Simulation summary

Na$_{2}$ScO$_{6}$Cl (space group R$\bar{3}$, No. 148) | DFT (PBEsol) | second-order elastic constant C$_{13}$: 80.43 GPa | second-order elastic constant C$_{33}$: 233.5 GPa | second-order elastic constant C$_{44}$: 75.87 GPa | ν (Hill average): 0.260 | isotropic aggregate V$_{P}$: 8.148 km/s | polycrystalline shear wave velocity: 4.642 km/s
Ta$_{2}$WNi (space group P4/mmm, No. 123) | DFT (PBEsol) | second-order elastic constant C$_{13}$: 166.7 GPa | second-order elastic constant C$_{33}$: 350.9 GPa | second-order elastic constant C$_{44}$: 55.75 GPa | ν (Hill average): 0.372 | isotropic aggregate V$_{P}$: 4.478 km/s | polycrystalline shear wave velocity: 2.022 km/s
TiNbMoGa (space group P4mm, No. 99) | hybrid DFT (HSE06) | second-order elastic constant C$_{13}$: 118.8 GPa | second-order elastic constant C$_{33}$: 251.9 GPa | second-order elastic constant C$_{44}$: 91.84 GPa | ν (Hill average): 0.282 | isotropic aggregate V$_{P}$: 6.092 km/s | polycrystalline shear wave velocity: 3.356 km/s
HgMg3S4 (space group R3m) | DFT (PBEsol) | second-order elastic constant C$_{13}$: 40.52 GPa | second-order elastic constant C$_{33}$: 90.77 GPa | second-order elastic constant C$_{44}$: 15.09 GPa | ν (Hill average): 0.366 | isotropic aggregate V$_{P}$: 4.750 km/s | polycrystalline shear wave velocity: 2.187 km/s
LuAuO$_{2}$ (space group R$\bar{3}$m, No. 166) | N12 | second-order elastic constant C$_{13}$: 101.8 GPa | second-order elastic constant C$_{33}$: 310.1 GPa | second-order elastic constant C$_{44}$: 12.46 GPa | ν (Hill average): 0.378
Y$_{2}$SiSe (space group P4/mmm, No. 123) | DFT (LDA) | second-order elastic constant C$_{13}$: 21.42 GPa | second-order elastic constant C$_{33}$: 223.4 GPa | second-order elastic constant C$_{44}$: 37.37 GPa | ν (Hill average): 0.255 | isotropic aggregate V$_{P}$: 5.441 km/s | polycrystalline shear wave velocity: 3.122 km/s
SrPbS$_{2}$O$_{8}$ (space group P$\bar{3}$m1, No. 164) | DFT (PBEsol) | second-order elastic constant C$_{13}$: 41.76 GPa | second-order elastic constant C$_{33}$: 89.50 GPa | second-order elastic constant C$_{44}$: 24.18 GPa | ν (Hill average): 0.370 | isotropic aggregate V$_{P}$: 4.311 km/s | polycrystalline shear wave velocity: 1.958 km/s
KHf$_{2}$N$_{3}$ (space group P$\bar{3}$m1, No. 164) | DFT (PBEsol) | second-order elastic constant C$_{13}$: 43.35 GPa | second-order elastic constant C$_{33}$: 253.8 GPa | second-order elastic constant C$_{44}$: 52.85 GPa | ν (Hill average): 0.246 | isotropic aggregate V$_{P}$: 5.434 km/s | polycrystalline shear wave velocity: 3.154 km/s
YTi$_{2}$TaO$_{8}$ (space group I$\bar{4}$m2, No. 119) | DFT (PBEsol) | second-order elastic constant C$_{13}$: 128.6 GPa | second-order elastic constant C$_{33}$: 400.3 GPa | second-order elastic constant C$_{44}$: 40.55 GPa | ν (Hill average): 0.357 | isotropic aggregate V$_{P}$: 7.090 km/s | polycrystalline shear wave velocity: 3.347 km/s
Y2OH4 (space group R-3m) | hybrid DFT (HSE06) | second-order elastic constant C$_{13}$: 41.46 GPa | second-order elastic constant C$_{33}$: 196.8 GPa | second-order elastic constant C$_{44}$: 56.89 GPa | ν (Hill average): 0.253 | isotropic aggregate V$_{P}$: 6.359 km/s | polycrystalline shear wave velocity: 3.659 km/s
Sr$_{2}$K$_{2}$NiO$_{2}$Te$_{2}$ (space group I4/mmm, No. 139) | DFT (PBEsol) (remark: not the ground state) | second-order elastic constant C$_{13}$: 30.03 GPa | second-order elastic constant C$_{33}$: 78.87 GPa | second-order elastic constant C$_{44}$: 23.28 GPa | largest single-site spin moment (m$_{max}$): 1.068 μ_B | ν (Hill average): 0.299 | isotropic aggregate V$_{P}$: 4.028 km/s
TaNbWRu (space group P4mm, No. 99) | DFT (PBEsol) | second-order elastic constant C$_{13}$: 168.7 GPa | second-order elastic constant C$_{33}$: 436.9 GPa | second-order elastic constant C$_{44}$: 89.76 GPa | free-carrier plasma energy averaged over all directions: 4.126 eV | Drude plasma frequency for light polarized in the basal plane: 4.256 eV | free-carrier plasma energy in the c direction: 3.854 eV
SrAg$_{2}$S$_{2}$ (space group I4$_{1}$/amd, No. 141) | DFT (PBEsol) | second-order elastic constant C$_{13}$: 32.03 GPa | second-order elastic constant C$_{33}$: 125.1 GPa | second-order elastic constant C$_{44}$: 11.67 GPa | ν (Hill average): 0.327 | isotropic aggregate V$_{P}$: 3.560 km/s | polycrystalline shear wave velocity: 1.803 km/s
ScPd$_{2}$Au (space group P4/mmm, No. 123) | DFT (PBEsol) | second-order elastic constant C$_{13}$: 132.9 GPa | second-order elastic constant C$_{33}$: 247.0 GPa | second-order elastic constant C$_{44}$: 89.58 GPa | free-carrier plasma energy averaged over all directions: 2.664 eV | Drude plasma frequency for light polarized in the basal plane: 2.643 eV | free-carrier plasma energy in the c direction: 2.706 eV
LiLaSTe (space group P3m1, No. 156) | DFT (PBEsol) | second-order elastic constant C$_{13}$: 24.21 GPa | second-order elastic constant C$_{33}$: 41.95 GPa | second-order elastic constant C$_{44}$: 9.21 GPa | ν (Hill average): 0.329 | isotropic aggregate V$_{P}$: 3.537 km/s | polycrystalline shear wave velocity: 1.785 km/s
MgScPt (space group I4mm, No. 107) | optPBE-vdW | second-order elastic constant C$_{13}$: 64.88 GPa | second-order elastic constant C$_{33}$: 86.45 GPa | second-order elastic constant C$_{44}$: 43.04 GPa | free-carrier plasma energy averaged over all directions: 3.702 eV | Drude plasma frequency for light polarized in the basal plane: 4.079 eV | free-carrier plasma energy in the c direction: 2.800 eV